Computed values

- Al1 B3 N4 (P-4m2): DD-RSH-CAM theoretical direct band gap 5.763 eV
- O4 Zn2 Zr1 (Imma): r2SCAN atomic volume 11.8 Å³ per atom
- Ge1 Hf1 O4 (Cmmm), +3% biaxial strain parallel to (001): WC strain energy per atom 22.13 meV per atom, average in-plane stress (tensile positive) 10.06 GPa
- Mg2 Sn1 Ti1 (P4/mmm): HSE06 atomic volume 19.6 Å³ per atom
- Ge1 Mg2 O4 (Fd-3m): SCAN0 theoretical band gap 6.32 eV [experimental value: Ge1 Mg2 O4 (spinel, Fd-3m): optical gap 5.1 eV (film, spectroscopic ellipsometry)]
- Ag1 Cu1 La1 (P4/nmm): HSE06 C33 85.11 GPa, C44 25.15 GPa, Poisson's ratio νH in the Hill approximation 0.334, isotropic aggregate VP 3.291 km s⁻¹, aggregate shear-wave velocity VS 1.644 km s⁻¹, elastic-constant Debye temperature TD 192.2 K
- Rb2CdF2I2 (I4/mmm), -1.5% biaxial strain in the (001) plane: rev-vdW-DF2 atomic volume 28.3 Å³ per atom
- Al3 Cu1 Fe1 Ru1 (I4/mmm): PBEsol atomic volume 12.5 Å³ per atom